DFT results

With DFT (PBE), we obtain for the (1 1 0) NiMg surface in Pm-3m (12.8 Å thick film) (remark: doubtful: it includes the strain energy of another functional's geometry) a surface formation energy of 1.2 J/m2.
With SevenNet-0 (machine-learned potential), we obtain for the (1 0 0) theta-Al2O3 surface (5.7 Å thick film) a surface formation energy of 0.6 J/m2. When Al2O3 (phase not stated) is measured, the mean surface energy is 0.905 J/m² (polycrystal).
With PET-MAD-S 1.6 (machine-learned potential), we obtain for the (1 1 0) fluorite-type CoSi2 surface (7.5 Å thick film) a surface formation energy of 1.8 J/m2.
With DFT (PBEsol), we obtain for the (1 0 1) Ni2B surface in I4/mcm (8.1 Å thick film) (remark: doubtful: it includes the strain energy of another functional's geometry) a surface formation energy of 2.7 J/m2.
With DFT (PBEsol), we obtain for the (11-20) hexagonal TaB2 surface (9.3 Å thick film) a surface formation energy of 2.6 J/m2.
Calculations on the (10-10) Sn3SeTe2 surface in P-3m1 (7.6 Å thick film) with PET-OMAD-S (machine-learned potential) yield a surface formation energy of 0.4 J/m2.
With DFT (PBE), we obtain for the (100) surface of HfZrCu in I4mm (7.9 Å film) (remark: doubtful: it includes the strain energy of another functional's geometry) a surface formation energy of 2.1 J/m2.
With PBE+D3, we obtain for the (1 1 0) ordered Mg0.5Zn0.5O surface in P4/mmm (6.4 Å thick film) (remark: doubtful: it includes the strain energy of another functional's geometry) a surface formation energy of 1.3 J/m2.
Calculations on the (1 1 0) chalcopyrite-type ZnSiP2 surface (3.8 Å thick film) with DFT (PBEsol) yield a surface formation energy of 0.8 J/m2.
Calculations on the (1 0 0) Rb2S3 surface in Cmc2_1 (11.3 Å thick film) with DFT (PBE) yield a surface formation energy of 0.2 J/m2.
With r²SCAN+SOC, we obtain for the (1 1 0) TiNbSi4 surface in F222 (4.1 Å thick film) (remark: doubtful: it includes the strain energy of another functional's geometry) a surface formation energy of 2.0 J/m2.
With DFT (PBEsol), we obtain for the (010) surface of Ni2GeSi in P21/m (6.8 Å film) a surface formation energy of 1.9 J/m2.
Calculations on the (100) surface of TaVN2 in Imm2 (8.6 Å film) with DFT (PBE) yield a surface formation energy of 3.1 J/m2.
Calculations on the (001) surface of ThSb in Fm-3m (15.7 Å film) with MACE-MPA-0 (machine-learned potential) yield a surface formation energy of 0.7 J/m2.
With RPBE, we obtain for the (100) surface of Nb2O5 in Pmmn (9.5 Å film) (remark: doubtful: it includes the strain energy of another functional's geometry) a surface formation energy of 0.5 J/m2.
With PET-OMat-S (machine-learned potential), we obtain for the (11-20) surface of CrSe in P63/mmc (7.4 Å film) (remark: not the ground state) a surface formation energy of 0.4 J/m2.